{"formula": "rhombohedral perovskite AlLaO₃", "case": "H interstitial, charge -1, Ci symmetry, local vibrational mode: the 2nd highest of 3", "xc": "r²SCAN", "proportion of the vibrational mode's kinetic energy localised on the hydrogen of the defect": 0.92, "KE(O)/KE(mode) for O at 2.10 Å from defect H (higher ratio of 2 such atoms)": 0.03, "fractional contribution to the mode's kinetic energy from the smaller contributor of 2 oxygen atoms 2.10 Å from the defect's hydrogen": 0.03, "tilt of the defect H atom's oscillation direction away from the c-axis [deg]": 41}
{"formula": "tetragonal O₃SrTi", "sg": "I4/mcm", "case": "Re on the Ti site, net spin 1 μB at charge +2 and 2 μB at charge +1", "xc": "r²SCAN", "remark": "the carrier changes its orbital on the way; depends on the cell's size; may include a distortion of the host itself; such barriers missed their lab check, and real ones can be far lower", "nonradiative electron capture barrier in the Marcus approximation, charge state +2 before capture [eV]": 0.01, "Marcus hole-capture barrier, q = +1 [eV]": 0.39}
{"formula": "MIM structure with a monoclinic HfO₂(010) dielectric and TiN(001) electrodes", "case": "O atom (bonded to 1 Si at 1.68 Å, 2 Hf at 2.18 to 2.26 Å and 1 Ti at 2.34 Å; bonded to the added Si; 2.3 Å into the monoclinic HfO2(010) from the electrode's outer plane) at Si on Hf's site (3.1 Å into the monoclinic HfO2(010) from the electrode's outer plane) in a stack", "xc": "LAK ΔSCF on r2SCAN geometries", "remark": "atoms' shifts narrowly missed their lab check; one small model of the interface; the stack has a lower, rebuilt form; includes a wider rearrangement of the stack", "ΔBE (O 1s, same atom, with defect minus without) [eV]": 1.30}
{"formula": "polar o-HfO₂ with 6.25% of the cations replaced by Gd and 1.56% of the O sites left vacant as compensation", "case": "(111) film at +2% biaxial strain, one quasi-random Hf30Gd2O63 cell, uniform polarization reversal with the polar and spacer layers swapping roles", "xc": "r2SCAN+rVV10", "remark": "another path to the same state is lower; 4f levels left out", "volume per cation at the transition state [Å3]": 35.65, "theoretical band-gap energy (at the transition state) [eV]": 3.99}
{"formula": "GaSb (space group F-43m) doped with 5.5×10²⁰ cm⁻³ S occupying 3.12% of the Sb sublattice", "case": "periodic array of neutral dopants, at the undoped r2SCAN+rVV10 lattice, no spin-orbit coupling", "xc": "r²SCAN", "remark": "not checked against measurements", "rms electron–impurity matrix element times supercell volume at momentum transfer 0.89 Å⁻¹, 0.14 eV from the band edge [eV Å³]": 200}
{"formula": "a-Al₂O₃, surface OH number density = 7.2 per nm²", "case": "etch step *Al + *OH + HI(g) → *Al-I + H2O(g) (HI turning OH into H2O), 1.11 nm² cell", "xc": "RPBE//r2SCAN+rVV10", "remark": "not checked against measurements; a higher saddle may lie on the way; a lower path may exist; one patch of a glass that a learned potential made; other bonds change too; the saddle covers only a later part of the step; the surface is metastable, as it has a lower form", "Ea from the adsorbed state [eV]": 0.01, "energy of the transition state relative to the isolated reactants [eV]": 0.08}
{"formula": "zinc blende Si₀.₅Ge₀.₅", "case": "vacancy–O defect pair (V_Si–Oᵢ), an ordered alloy, net spin 0 μB at charge 0 and 1 μB at charge -1", "xc": "HSE", "remark": "the same atoms are lower as another defect", "total mass-weighted distortion ΔQ (0/-1) [amu^½ Å]": 2.54, "maximum ionic displacement between the 0 and -1 charge states [Å]": 0.14}
{"formula": "the reactant complex of the gas-phase protolysis VOCl3 + N2H4 → VO(NH2NH)Cl2 + HCl", "case": "singlet", "xc": "PBE0-D3(BJ)//ωB97X-D3(BJ)", "remark": "not checked against measurements", "H_rel (298 K, separated reactants as zero) [kJ mol⁻¹]": -73.3}
{"formula": "4H-CSi", "case": "Al–Sc defect pair (Al_Si–Sc_Si), 4H polytype, charge -1, spin 1/2, on the hexagonal site of Si and the quasi-cubic site of Si, about Cs symmetry, nucleus: C with 4 Si at 1.87 to 1.91 Å, 2.81 Å from the atom with the most spin, mean of 2 alike", "xc": "HSE", "¹³C isotropic hyperfine parameter a_iso [MHz]": 17.5, "axial component b of the carbon-13 hyperfine tensor (A∥ = a + 2b) [MHz]": 6.33, "spin-up minus spin-down electron count in the atom's Voronoi cell [electrons]": 0.057, "s-projected spin magnetization within the atom's PAW sphere [electrons]": 0.004, "spin-up minus spin-down p occupation in the atom's PAW sphere [electrons]": 0.033}
{"formula": "amorphous In-Ga oxide (In:Ga = 3:1)", "case": "O atom (of a hydroxyl; neighbours In at 2.21 Å (which has 5 O), In at 2.24 Å (6 O), In at 2.25 Å (6 O); H at 0.970 Å; 0.97 Å from the defect) at an O vacancy holding two H (charge +2; as one H on metal and a hydroxyl; the missing O was bonded to 3 In and 1 Ga; nearest metals In at 2.1 Å, Ga at 2.2 Å, In at 2.2 Å, In at 2.5 Å and In at 3.4 Å)", "xc": "LAK on r2SCAN geometries", "remark": "such values missed their lab check; a learned potential made the glass", "¹⁷O quadrupole coupling C_Q (eQV_zz/h) [MHz]": -6.61, "EFG asymmetry parameter η": 0.36}
{"formula": "Pt(MeCp)Me3 adsorbed on fluorinated rutile SnO2(110), with 4.7 terminal F and 4.7 bridging F per nm²", "case": "coverage 0.78 per nm², intact", "xc": "r2SCAN+rVV10", "remark": "the gap nearly closes, so it's sensitive to the cell and method", "Bader charge on the adsorbate (net, positive for electron loss) [e]": 0.77, "adsorption-induced vacuum level shift [eV]": -3.00, "adsorbate spin magnetic moment from Hirshfeld partitioning (absolute value) [Bohr magnetons]": 0.76}
{"formula": "a-InGaZnO (In:Ga:Zn = 1:1:2)", "case": "Ga atom (bonded to 4 O; 2.67 Å from the defect) at an O vacancy holding one H (charge +1; as H on metal; the missing O was bonded to 1 Ga and 3 Zn; nearest metals Zn at 1.8 Å, Zn at 1.8 Å, Zn at 2.2 Å, Ga at 2.7 Å and Zn at 3.3 Å)", "xc": "HSE06 on r2SCAN geometries", "remark": "such values missed their lab check; a learned potential made the glass", "⁷¹Ga quadrupole coupling constant (C_Q) [MHz]": -25.4}
{"formula": "zircon (O₄SiZr)", "case": "B on the Zr site", "xc": "HSE", "B–O nearest-neighbour bond length for charge +3 [Å]": 1.38, "distance of the B atom from the lattice site, charge +3 [Å]": 1.46, "B–O nearest-neighbour bond length for charge +2 [Å]": 1.37, "distance of the B atom from the lattice site, charge +2 [Å]": 1.49, "B–O nearest-neighbour bond length for charge +1 [Å]": 1.38, "distance of the B atom from the lattice site, charge +1 [Å]": 1.46}
{"formula": "cubic AlCo", "sg": "Pm3̄m", "case": "under a constant hydrostatic pressure of 8 GPa, in tension along [111], other stresses relaxed, stress and strain counted from the hydrostatic state", "xc": "r²SCAN", "remark": "run without spin, though a magnetic state lies lower at the highest stress", "d(Co–Al) of the most stretched bond at tensile strain ε = 0% [Å]": 2.412, "d(Co–Al) of the most stretched bond at tensile strain ε = 1% [Å]": 2.436, "d(Co–Al) of the most stretched bond at tensile strain ε = 2.5% [Å]": 2.472, "d(Co–Al) of the most stretched bond at tensile strain ε = 5% [Å]": 2.533, "d(Co–Al) of the most stretched bond at tensile strain ε = 7.5% [Å]": 2.593, "d(Co–Al) of the most stretched bond at tensile strain ε = 10% [Å]": 2.653}
{"formula": "reaction AlH2(Cp)* → AlH(Cp)* + H* on Al/Cu-terminated θ-CuAl2(101)", "xc": "optB88-vdW//rev-vdW-DF2", "remark": "this method puts whole depositions too far uphill", "ΔEr (each adsorbed species calculated separately) [eV]": -0.19}
{"formula": "glassy In₂O₃", "case": "O atom (bonded to 5 In at 2.13 to 2.54 Å), defect-free, quenched sample 5", "xc": "LAK on r2SCAN geometries", "remark": "such values missed their lab check; a learned potential made the glass; the sign means little, as η is near 1", "¹⁷O quadrupole coupling C_Q (eQV_zz/h) [MHz]": 3.12}
{"formula": "aqueous oxidation of the Si-Si bond of Si(OH)3-SiH2CH3 (a cluster model of carbon-doped silicon) by peracetic acid", "case": "3 further explicit waters, etchant at 1 mol/L, multistep oxidation", "xc": "ωB97M-V/SMD//B3LYP-D4", "remark": "this method missed its lab check", "ΔE‡_elec(gas) contribution to ΔG‡ (25 °C) [kJ mol⁻¹]": 15.3, "continuum solvation component of the Gibbs free energy barrier at 25 °C [kJ mol⁻¹]": -2.6, "ZPE contribution to ΔG‡ at 25 °C [kJ mol⁻¹]": 6.8, "thermal enthalpy term in the activation free energy at 25 °C [kJ mol⁻¹]": -0.9, "entropic component of the activation free energy (−TΔS, 25 °C) [kJ mol⁻¹]": 55.2}
{"formula": "bare W(110)", "case": "C atom (in C2H4; bonded to 2 H and C, and to 2 W of the surface) of the adsorbed product of the step Et* → CH2=CH2* + H* (earlier: Et is adsorbed alone), coverage 0.88 per nm²", "xc": "RPBE ΔSCF on r2SCAN+rVV10 geometries", "remark": "not checked against measurements; the product may have lower forms", "C 1s binding energy shift with respect to C bound to 3 H and another C in gaseous C₂H₆ (adsorbate-free surface's work function added) [eV]": -1.82}
{"formula": "AlN in the NaCl (B1) structure containing 12.5% beryllium and 12.5% tin on the metal sites", "case": "stress-free, one quasi-random Al36Be6Sn6N48 cell", "xc": "r2SCAN+rVV10", "average Bader charge of Al [e]": 2.54, "average Bader charge of Sn [e]": 2.29, "average Bader charge of Be [e]": 1.74, "average Bader charge of N [e]": -2.41}
{"formula": "CoSi", "sg": "P213", "case": "free-standing 0.62 nm thick (110) film, 12 atomic layers, both faces Si-terminated and cut 0.58 Å above the next Co/Si layer, with 3.7 Cl atoms/nm² adsorbed in an ordered layer on the top face", "xc": "r²SCAN", "remark": "this method missed its lab check on elements' work functions; magnetic here, unlike the bulk, perhaps spuriously", "work function Φ averaged over both faces [eV]": 4.79}
{"formula": "AlN", "case": "Sc–H defect pair (Sc_Al–Hᵢ), net spin 0 μB at charge +1 and 1 μB at charge 0, in a metastable form at charge +1", "xc": "HISS", "remark": "one charge is never the lowest (negative U); one vibration describes it poorly; such barriers missed their lab check, and real ones can be far lower", "ΔEb for hole capture, q = 0 (classical, from potential energy curves along the configuration coordinate) [eV]": 0.08}
{"formula": "monoclinic HfO₂", "sg": "P2₁/c", "case": "Nb–Sn defect pair (Nb_Hf–Sn_Hf), charge -2, spin 1/2, about C1 symmetry, nucleus: O with 3 Hf at 2.07 to 2.32 Å and 1 Nb at 2.27 Å, 2.27 Å from the atom with the most spin", "xc": "HSE", "isotropic hyperfine interaction with the oxygen-17 nucleus [MHz]": -0.45, "¹⁷O anisotropic HFCC A_aniso (A∥ = A_iso + 2A_aniso) [MHz]": -3.30, "spin-up minus spin-down electron count in the atom's Voronoi cell [electrons]": 0.030, "spin-up minus spin-down p occupation in the atom's PAW sphere [electrons]": 0.006}
{"formula": "cubic Ir", "sg": "Fm3̄m", "case": "cleavage through a sheet of Au on Ir sites in the (111) plane, 3.91 Au per nm² or 1 per 4 primitive cells of the plane, neutral cell, cut between atomic planes 2.22 Å apart", "xc": "r2SCAN+rVV10 on r2SCAN geometries", "remark": "the same calculation in r2SCAN missed its lab check", "change in relaxed work of separation per Au atom (bulk-to-surface segregation energy, negative if embrittling) [eV]": -1.45, "relative change in relaxed W_sep vs. the pure crystal [%]": -15.4}
{"formula": "low-density a-InGaZnO₄ (ρ = 5.24 g/cm³)", "case": "O atom (neighbours Ga at 1.83 Å (which has 4 O), In at 1.99 Å (4 O), Zn at 2.04 Å (4 O); 2.85 Å from the defect) at an O vacancy (charge 0; the missing O was bonded to 2 In and 1 Zn; nearest metals In at 1.8 Å, Zn at 2.1 Å, In at 2.5 Å, Ga at 3.1 Å and Ga at 3.6 Å)", "xc": "r2SCAN with half a core hole", "remark": "such values missed their lab check; a learned potential made the glass", "defect-induced shift of the same atom's O K-edge onset [eV]": -0.69, "O K-edge XANES centroid shift (same atom, with defect minus without) [eV]": -0.10}